Calculated properties

Task: estimate the DFT-HSE06 result for Si substituting for S in free-standing monolayer 1T-HfS2 (remark: such sites, shapes and spins missed their lab check).
Answer: net atomic charge of Si from Bader analysis, charge state -2 -1.16 e

Task: estimate the r2SCAN+rVV10 result for a top Si atom (originally bonded to 3 O and 1 F) carrying 1 I (the surface has 1 F fewer) on F-covered amorphous SiO2 (4.1 F atoms/nm²) (1.45 nm^2 surface supercell) (remark: one patch of a glass that a learned potential made).
Answer: Si Bader charge 3.16 e, outward movement of the Si atom 0.02 angstrom, shortest Si–surface bond length 1.62 angstrom and CN of Si to the surface (remaining bonds, excluding ligands) 3